## LiYSi (P6̄2m)
r2SCAN results
total magnetic moment per atom: 0.00 μ_B/atom

## CuZrTaS₅ (P2₁/m)
r2SCAN+rVV10 results
smallest splitting between the lowest and next conduction bands near the conduction band minimum: 0.07 eV
minimum energy spacing between the highest and second-highest valence bands near the band edge: 0.11 eV
in-plane m*h,min: 0.58 m_0
in-plane hole effective mass anisotropy (max/min): 3.4